First-principles data

BaAu2GaAl (I-4m2); DFT (r2SCAN); ε″ (interband, 3 eV) 8.3; ε″ (interband, 5 eV) 5.1
Sc6MnGa5 (Immm); DFT (r2SCAN); local magnetic moment on Mn 3.79 Bohr magnetons